DFT results

Task: estimate the r2SCAN+D3(BJ) result for Al3CuTi2 (R-3m, No. 166) (+2.25% biaxial strain in the (11-20) plane).
Answer: magnetic moment 0.31 μB/atom

Task: estimate the PBEsol+SOC result for VNbZrN3 (P6322, No. 182).
Answer: magnetic moment 0.08 μB/atom